DFT (r2SCAN) run on Zr₄ZnC₂ [No. 63] finished: reflectance at 450 nm = 39 %, reflectance at 550 nm = 41 %, reflectance at 633 nm = 41 %, reflectance at 650 nm = 42 %
DFT (r2SCAN) run on Ag₂TeO₄ [No. 12] finished: reflectance at 450 nm = 19 %, reflectance at 550 nm = 18 %, reflectance at 633 nm = 20 %, reflectance at 650 nm = 19 %
DFT (r2SCAN) run on Ba₂RhCu [No. 38] finished: reflectance at 450 nm = 49 %, reflectance at 550 nm = 47 %, reflectance at 633 nm = 46 %, reflectance at 650 nm = 46 %
DFT (r2SCAN) run on SrPd₄As₃ [No. 123] finished: reflectance at 450 nm = 38 %, reflectance at 550 nm = 52 %, reflectance at 633 nm = 50 %, reflectance at 650 nm = 49 %